First-principles data

Sc in place of one Al atom 1.1 Å below the Al-terminated Al3Ta(110) surface by rev-vdW-DF2 -> z(Sc) − z(top atoms of clean surface) -1.15 Å, off-site displacement of Sc 0.10 Å, d_min(Sc–Al) 2.81 Å, d_min(Sc–Ta) 2.82 Å, Bader effective charge of Sc 1.15 e, maximum host-atom displacement 0.11 Å